{"compound": "SiSe2", "space_group": "P21/c", "experimental value": "SiSe2 (phase not stated): band gap = 2.4 eV", "method": "PBE0", "calculated largest spacing between adjacent energy levels near the Fermi level [eV]": 4.187, "calculated E_gap (HOMO-LUMO) [eV]": 4.187}
{"compound": "ZnNi5Pt6", "space_group": "Immm", "system": "(001) facet, slab thickness = 5.7 Å", "method": "PET-OMat-S (machine-learned potential)", "γ_surf [J m⁻²]": 2.12}
{"compound": "YBaSe2F", "space_group": "P4/mmm", "system": "lanthanum replacing yttrium (La_Y), sublattice concentration 1/8", "method": "DFT-r2SCAN", "ΔE_sub [eV]": 0.46}
{"compound": "NiAs-type ScTe", "space_group": "P63/mmc", "system": "(11-20) facet, slab thickness = 14.1 Å", "method": "DFT-PBEsol", "γ_surf [J m⁻²]": 0.84}
{"compound": "RhTeBr", "system": "sheet", "method": "DFT-HSE06", "calculated largest spacing between adjacent energy levels near the Fermi level [eV]": 1.343, "calculated E_gap (HOMO-LUMO) [eV]": 1.343}
{"compound": "alpha-UO3", "space_group": "P-3m1", "system": "nitrogen replacing oxygen (N_O) (2-fold site), sublattice concentration 1/27", "method": "DFT-PBEsol", "lattice parameter a [angstrom]": 3.761, "c-axis length [angstrom]": 4.127, "average distance from the impurity site to the 2 nearest atoms [angstrom]": 2.090, "relative change in volume per atom [%]": 0.241}
{"compound": "SiWO5", "space_group": "C2/c", "system": "In substituting for Si, 1 in 4", "method": "rev-vdW-DF2+U", "total spin magnetic moment of the cell [Bohr magnetons]": 1, "maximum spin magnetic moment on a single atom [Bohr magnetons]": 0.104}
{"compound": "NiTeO", "space_group": "P4/nmm", "method": "DFT-PBEsol", "near-Fermi-level density of states (DOS, window half-width ≈ 0.4 eV) [states/eV per atom]": 0.750}